Computed values

1. In28Ga3BO48 (111) surface in #2: DFT-r2SCAN surface energy σ 0.88 J m⁻²
2. Nb4CoSi (210) surface in #124, nonmagnetic calculation: DFT-PBEsol surface energy σ 2.92 J m⁻²
3. CaGa2P2 in P63/mmc, (21-30) surface: r2SCAN+rVV10 surface energy σ 1.09 J m⁻²
4. Y2ScS3 (10-13) surface in #164: DFT-PBEsol surface energy σ 0.92 J m⁻²